Calculated properties

Be4 Cd1 Hg1 S6 (P3m1, No. 156) | PBEsol | stiffness matrix element C13: 46.69 GPa | stiffness matrix element C33: 199.7 GPa | stiffness matrix element C44: 26.27 GPa | polycrystalline Poisson's ratio ν (Hill average): 0.303 | polycrystalline P-wave velocity: 5.373 km s⁻¹ | speed of sound (shear waves, polycrystal): 2.858 km s⁻¹
Au2 Co1 In1 Pd1 (P3m1, No. 156) | PBEsol (remark: not the ground state) | stiffness matrix element C13: 94.70 GPa | stiffness matrix element C33: 230.5 GPa | stiffness matrix element C44: 29.83 GPa | maximum atom-resolved spin moment: 1.853 Bohr magnetons | polycrystalline Poisson's ratio ν (Hill average): 0.433 | polycrystalline P-wave velocity: 3.527 km s⁻¹
Al1 B1 Ga3 P5 (R3m, No. 160) | PBEsol | stiffness matrix element C13: 47.90 GPa | stiffness matrix element C33: 210.2 GPa | stiffness matrix element C44: 50.35 GPa | polycrystalline Poisson's ratio ν (Hill average): 0.251 | estimated Vickers hardness (empirical correlation): 8.396 GPa | polycrystalline P-wave velocity: 6.806 km s⁻¹
As1 Br1 Zn2 (I-42d, No. 122) | optPBE-vdW | stiffness matrix element C13: 28.62 GPa | stiffness matrix element C33: 55.44 GPa | stiffness matrix element C44: 14.19 GPa | polycrystalline Poisson's ratio ν (Hill average): 0.339 | polycrystalline P-wave velocity: 3.405 km s⁻¹ | speed of sound (shear waves, polycrystal): 1.679 km s⁻¹
BeZnTe2 (I-42d) | HISS | stiffness matrix element C13: 40.77 GPa | stiffness matrix element C33: 87.85 GPa | stiffness matrix element C44: 44.03 GPa | polycrystalline Poisson's ratio ν (Hill average): 0.247 | polycrystalline P-wave velocity: 4.369 km s⁻¹ | speed of sound (shear waves, polycrystal): 2.534 km s⁻¹
SrIrZn2 (R3m) | PBEsol | stiffness matrix element C13: 22.38 GPa | stiffness matrix element C33: 94.22 GPa | stiffness matrix element C44: 14.15 GPa | polycrystalline Poisson's ratio ν (Hill average): 0.332 | polycrystalline P-wave velocity: 3.590 km s⁻¹ | speed of sound (shear waves, polycrystal): 1.800 km s⁻¹
Cu2 Lu1 O2 Sc1 Te2 (P4mm, No. 99) | PBEsol+U+D3(BJ)-ATM | stiffness matrix element C13: 60.31 GPa | stiffness matrix element C33: 139.9 GPa | stiffness matrix element C44: 32.01 GPa | polycrystalline Poisson's ratio ν (Hill average): 0.304 | polycrystalline P-wave velocity: 4.392 km s⁻¹ | speed of sound (shear waves, polycrystal): 2.332 km s⁻¹
Rh1 Ta2 V1 (P4/mmm, No. 123) | PBEsol | stiffness matrix element C13: 182.9 GPa | stiffness matrix element C33: 342.0 GPa | stiffness matrix element C44: 79.76 GPa | isotropically averaged Drude plasma energy: 4.601 eV | ωp (basal plane): 4.969 eV | c-axis Drude plasma frequency: 3.759 eV
ordered In₀.₆₂₅Al₀.₃₇₅P (R3m, No. 160) | PBEsol | stiffness matrix element C13: 41.47 GPa | stiffness matrix element C33: 140.0 GPa | stiffness matrix element C44: 31.64 GPa | polycrystalline Poisson's ratio ν (Hill average): 0.288 | estimated Vickers hardness (empirical correlation): 5.466 GPa | polycrystalline P-wave velocity: 5.518 km s⁻¹
Au2 Ba1 Mg1 (R-3m, No. 166) | PBEsol | stiffness matrix element C13: 28.52 GPa | stiffness matrix element C33: 63.93 GPa | stiffness matrix element C44: 18.87 GPa | isotropically averaged Drude plasma energy: 4.878 eV | ωp (basal plane): 5.441 eV | c-axis Drude plasma frequency: 3.490 eV
Sc2SeTe (R-3m) | HSE06 | stiffness matrix element C13: 54.37 GPa | stiffness matrix element C33: 131.6 GPa | stiffness matrix element C44: 56.23 GPa | polycrystalline Poisson's ratio ν (Hill average): 0.317 | polycrystalline P-wave velocity: 4.726 km s⁻¹ | speed of sound (shear waves, polycrystal): 2.446 km s⁻¹
Al1 W1 (P-6m2, No. 187) | PBEsol | stiffness matrix element C13: 109.5 GPa | stiffness matrix element C33: 400.2 GPa | stiffness matrix element C44: 103.5 GPa | polycrystalline Poisson's ratio ν (Hill average): 0.397
SrCu2Cd (R-3m) | PBEsol | stiffness matrix element C13: 18.79 GPa | stiffness matrix element C33: 63.25 GPa | stiffness matrix element C44: 13.89 GPa | isotropically averaged Drude plasma energy: 5.894 eV | ωp (basal plane): 6.690 eV | c-axis Drude plasma frequency: 3.836 eV
Cd1 Mg1 Se3 Zn1 (P3m1, No. 156) | PBEsol | stiffness matrix element C13: 36.18 GPa | stiffness matrix element C33: 90.48 GPa | stiffness matrix element C44: 15.03 GPa | polycrystalline Poisson's ratio ν (Hill average): 0.349 | polycrystalline P-wave velocity: 4.024 km s⁻¹ | speed of sound (shear waves, polycrystal): 1.939 km s⁻¹
Au1 Ga1 S2 (P4₂/m, No. 84) | PBEsol | stiffness matrix element C13: 6.48 GPa | stiffness matrix element C33: 61.28 GPa | stiffness matrix element C44: 4.72 GPa | polycrystalline Poisson's ratio ν (Hill average): 0.228 | polycrystalline P-wave velocity: 1.805 km s⁻¹ | speed of sound (shear waves, polycrystal): 1.072 km s⁻¹
Co1 Eu1 Fe1 P2 (I-4m2, No. 119) | PBEsol | stiffness matrix element C13: 73.59 GPa | stiffness matrix element C33: 83.05 GPa | stiffness matrix element C44: 79.04 GPa | maximum atom-resolved spin moment: 6.665 Bohr magnetons | polycrystalline Poisson's ratio ν (Hill average): 0.213 | polycrystalline P-wave velocity: 5.172 km s⁻¹
LiAlSe2 (P-3m1) | PBEsol | stiffness matrix element C13: 18.16 GPa | stiffness matrix element C33: 86.60 GPa | stiffness matrix element C44: 24.00 GPa | polycrystalline Poisson's ratio ν (Hill average): 0.239 | polycrystalline P-wave velocity: 4.771 km s⁻¹ | speed of sound (shear waves, polycrystal): 2.794 km s⁻¹
Au1 Ti2 (I4/mmm, No. 139) | PBEsol | stiffness matrix element C13: 141.3 GPa | stiffness matrix element C33: 177.3 GPa | stiffness matrix element C44: 98.71 GPa | polycrystalline Poisson's ratio ν (Hill average): 0.338 | polycrystalline P-wave velocity: 4.763 km s⁻¹ | speed of sound (shear waves, polycrystal): 2.358 km s⁻¹
Ge2 Mg1 (R-3m, No. 166) | r²SCAN | stiffness matrix element C13: 36.59 GPa | stiffness matrix element C33: 99.02 GPa | stiffness matrix element C44: 24.36 GPa | polycrystalline Poisson's ratio ν (Hill average): 0.269 | polycrystalline P-wave velocity: 4.749 km s⁻¹ | speed of sound (shear waves, polycrystal): 2.672 km s⁻¹
In1 Ti2 W1 (P4/mmm, No. 123) | PBEsol | stiffness matrix element C13: 106.8 GPa | stiffness matrix element C33: 182.7 GPa | stiffness matrix element C44: 81.47 GPa | isotropically averaged Drude plasma energy: 3.790 eV | ωp (basal plane): 3.969 eV | c-axis Drude plasma frequency: 3.405 eV
Ca1 Se2 Sn1 (R-3m, No. 166) | BEEF-vdW | stiffness matrix element C13: 31.80 GPa | stiffness matrix element C33: 74.34 GPa | stiffness matrix element C44: 35.54 GPa | polycrystalline Poisson's ratio ν (Hill average): 0.247 | polycrystalline P-wave velocity: 4.180 km s⁻¹ | speed of sound (shear waves, polycrystal): 2.421 km s⁻¹
La1 Na1 O6 Ti2 (R3, No. 146) | PBEsol | stiffness matrix element C13: 81.04 GPa | stiffness matrix element C33: 238.3 GPa | stiffness matrix element C44: 16.00 GPa | polycrystalline Poisson's ratio ν (Hill average): 0.389 | polycrystalline P-wave velocity: 6.294 km s⁻¹ | speed of sound (shear waves, polycrystal): 2.687 km s⁻¹
Au1 Sb1 Sr1 (P-6m2, No. 187) | HSE06 | stiffness matrix element C13: 17.83 GPa | stiffness matrix element C33: 73.30 GPa | stiffness matrix element C44: 17.94 GPa | polycrystalline Poisson's ratio ν (Hill average): 0.281 | polycrystalline P-wave velocity: 3.361 km s⁻¹ | speed of sound (shear waves, polycrystal): 1.856 km s⁻¹
Cd3 Mg2 S3 Se2 (R3m, No. 160) | PBEsol | stiffness matrix element C13: 39.46 GPa | stiffness matrix element C33: 87.39 GPa | stiffness matrix element C44: 14.19 GPa | polycrystalline Poisson's ratio ν (Hill average): 0.366 | polycrystalline P-wave velocity: 4.303 km s⁻¹ | speed of sound (shear waves, polycrystal): 1.978 km s⁻¹